{"formula": "scandium indium nitride Sc2InN3", "sg": "P2/m, monoclinic", "case": "Hg_In center, 1 out of 4", "xc": "DFT (r2SCAN)", "ΔE_sub [eV]": 3.45}
{"formula": "barium hafnium bismuth oxide Ba3Hf2BiO9", "sg": "P-3, trigonal", "case": "Sr_Ba center (site 2 of 2), 1 out of 9", "xc": "hybrid DFT (HSE06)", "remark": "doubtful: it includes the strain energy of another functional's geometry", "ΔE_sub [eV]": 0.34}
{"formula": "Hg4 S1 Te3", "sg": "R3m, rhombohedral", "case": "Cd_Hg center (site 4 of 4), 1 out of 16", "xc": "MACE-MPA-0 (machine-learned potential)", "ΔE_sub [eV]": -0.67}
{"formula": "MAX-phase Mo2GaC", "case": "Pd_Ga center, 1 out of 8", "xc": "DFT (r2SCAN)", "ΔE_sub [eV]": 0.52}
{"formula": "As3 Ga4 In2 P3", "sg": "P1, triclinic", "case": "Cd_In center (next to 2 As and 2 P), 1 out of 4", "xc": "DFT (r2SCAN)", "ΔE_sub [eV]": 0.82}
{"formula": "tantalum selenide Ta7Se12", "sg": "C2/m, monoclinic", "case": "P_Se center (site 2 of 4), 1 out of 24", "xc": "PET-OMAD-S (machine-learned potential)", "remark": "doubtful: it includes the strain energy of another functional's geometry", "ΔE_sub [eV]": 0.45}
{"formula": "TaMo3S6Se2", "sg": "P-6m2", "case": "I substituting for Se, 1 in 8", "xc": "r2SCAN+D3(BJ)+SOC", "remark": "doubtful: it includes the strain energy of another functional's geometry", "ΔE_sub [eV]": 0.48}
{"formula": "intermetallic Sc4Rh2AuCu", "sg": "R-3m, rhombohedral", "case": "Pd_Cu center, 1 out of 4", "xc": "r2SCAN+rVV10", "ΔE_sub [eV]": -1.23}
{"formula": "Al2 Cu2 S3 Se1", "sg": "C2, monoclinic", "case": "Zn_Al center, 1 out of 8", "xc": "PET-OMat-S+D3(BJ) (machine-learned potential)", "ΔE_sub [eV]": 0.93}
{"formula": "IrRhNiAl3", "sg": "P3m1", "case": "Hg substituting for Al (next to 3 Ir, 2 Ni and 3 Rh), 1 in 18", "xc": "hybrid DFT (HSE06)", "remark": "doubtful", "ΔE_sub [eV]": 3.06}
{"formula": "cobalt silicide Co3Si", "sg": "P63/mmc, hexagonal", "case": "Cd_Co center, 1 out of 18", "xc": "DFT-LDA", "remark": "doubtful: it includes the strain energy of another functional's geometry", "ΔE_sub [eV]": 2.57}
{"formula": "γ-Nb4N3", "sg": "I4/mmm, tetragonal", "case": "Zn_Nb center (5-fold site), 1 out of 20", "xc": "optB88-vdW", "remark": "doubtful: it includes the strain energy of another functional's geometry", "ΔE_sub [eV]": 2.12}
{"formula": "indium gallium aluminum nitride In4GaAl2N7", "sg": "Cm, monoclinic", "case": "Sn_In center (site 1 of 4), 1 out of 8", "xc": "DFT (r2SCAN)", "ΔE_sub [eV]": 1.00}
{"formula": "Sr2NbO4", "sg": "I4/mmm", "case": "In substituting for Nb, 1 in 5", "xc": "WC", "remark": "doubtful: it includes the strain energy of another functional's geometry", "ΔE_sub [eV]": 2.65}
{"formula": "ZrGaSe", "sg": "P4/nmm", "case": "P substituting for Se, 1 in 8", "xc": "hybrid DFT (HSE06)", "ΔE_sub [eV]": 0.75}
{"formula": "Be1 Li2 Si1 Te4", "sg": "I-4, tetragonal", "case": "Na_Li center (site 1 of 2), 1 out of 8", "xc": "DFT (r2SCAN)", "ΔE_sub [eV]": 0.43}
{"formula": "chalcopyrite ZnSiAs2", "sg": "I-42d, tetragonal", "case": "Ru_Si center, 1 out of 8", "xc": "r2SCAN+D3(BJ)-ATM", "remark": "doubtful: it includes the strain energy of another functional's geometry", "ΔE_sub [eV]": 1.31}
{"formula": "LiZrRhSn", "sg": "F-43m", "case": "Ni substituting for Rh, 1 in 8", "xc": "DFT (r2SCAN)", "ΔE_sub [eV]": 1.89}
{"formula": "rubidium copper titanium telluride Rb2Cu2TiTe4", "sg": "C222, orthorhombic", "case": "Se_Te center, 1 out of 16", "xc": "hybrid DFT (HSE06)", "ΔE_sub [eV]": -0.52}
{"formula": "IrCuAl2", "sg": "Cmme", "case": "Ga substituting for Al (14-fold site), 1 in 24", "xc": "DFT (r2SCAN)", "ΔE_sub [eV]": 0.79}
{"formula": "Pd4NiCuSn2", "sg": "Pmmm", "case": "Ag substituting for Ni, 1 in 4", "xc": "MS1", "remark": "doubtful: it includes the strain energy of another functional's geometry", "ΔE_sub [eV]": 0.49}
{"formula": "delta′-NbN", "case": "Ba_Nb center, 1 out of 24", "xc": "rev-vdW-DF2", "remark": "doubtful: it includes the strain energy of another functional's geometry", "ΔE_sub [eV]": 6.09}
{"formula": "TaSi2", "sg": "P3212", "case": "Cu substituting for Si, 1 in 18", "xc": "WC", "remark": "doubtful: it includes the strain energy of another functional's geometry", "ΔE_sub [eV]": 1.04}
{"formula": "intermetallic Ti3Zn2Ga", "sg": "C2/m, monoclinic", "case": "Al_Ga center, 1 out of 6", "xc": "PET-OMat-S (machine-learned potential)", "ΔE_sub [eV]": 0.23}
{"formula": "Mg1 Se3 Te1 Zn3", "sg": "P3m1, trigonal", "case": "Bi_Te center, 1 out of 4", "xc": "optB88-vdW", "remark": "doubtful: it includes the strain energy of another functional's geometry", "ΔE_sub [eV]": 1.78}
{"formula": "titanium iridium boride Ti2Ir6B", "sg": "P4/mmm, tetragonal", "case": "Pd_Ir center (13-fold site), 1 out of 24", "xc": "hybrid DFT (HSE06)", "remark": "doubtful: it includes the strain energy of another functional's geometry", "ΔE_sub [eV]": 0.50}
{"formula": "antiperovskite Ba3SnO", "sg": "Pm-3m", "case": "H substituting for O, 1 in 8", "xc": "GAM", "remark": "doubtful: it includes the strain energy of another functional's geometry", "ΔE_sub [eV]": 4.22}
{"formula": "intermetallic HfZrInAl", "sg": "P4mm, tetragonal", "case": "Fe_Al center, 1 out of 8", "xc": "hybrid DFT (HSE06)", "remark": "doubtful: it includes the strain energy of another functional's geometry", "ΔE_sub [eV]": 1.13}
{"formula": "As4 Be1 Mg1 Si2", "sg": "I-4, tetragonal", "case": "Ga_Si center (site 2 of 2), 1 out of 10", "xc": "rMS-RPBEl", "remark": "doubtful: it includes the strain energy of another functional's geometry", "ΔE_sub [eV]": 0.25}
{"formula": "Pb2SSe", "sg": "Pm", "case": "P substituting for S (site 1 of 3), 1 in 12", "xc": "DFT (r2SCAN)", "remark": "doubtful", "ΔE_sub [eV]": 1.73}
{"formula": "W2Rh9Ga", "sg": "P4/mmm", "case": "Ta substituting for W, 1 in 8", "xc": "r2SCAN+SOC", "ΔE_sub [eV]": -1.41}
{"formula": "Ca3Ni2Zn2Sb4", "sg": "P-3m1", "case": "Hg substituting for Zn, 1 in 6", "xc": "r2SCAN+SOC", "remark": "doubtful: it includes the strain energy of another functional's geometry", "ΔE_sub [eV]": 0.55}